DFT results

At the r²SCAN level, InFe3O6(010) surface (space group Pc) shows a surface energy of 1.39 J/m².